Compound	Space group	System	experimental value	Theory	Formation energy [eV/atom]
GaNiCoMg	No. 216	spin polarization neglected	-	r2SCAN	-0.14
potassium bromide	No. 194	-	KBr (B1, Fm-3m): formation enthalpy = -393.8 kJ/mol, or -2.0407 eV/atom (298.15 K)	PBE	-1.73
Mn2Bi2Sr3O9	No. 44	-	-	r2SCAN	-2.25
LiCaAlN2	P21/c	-	-	r2SCAN+rVV10	-1.27
MoVFeO7	No. 2	-	-	PBE+U	-2.04
PtHfSi	No. 129	-	-	r2SCAN	-0.96
HgBaNa2P2	No. 26	-	-	r2SCAN+rVV10	-0.68
mercury titanate	No. 167	-	-	r2SCAN	-2.08
Sn2Sr5P6	No. 55	-	-	r2SCAN	-1.04
BaLiBr3	No. 4	-	-	BEEF-vdW	-2.01
Zn5TeSe4	No. 119	-	-	r2SCAN	-0.78
U4Si2C3	No. 123	-	-	PBE	-0.19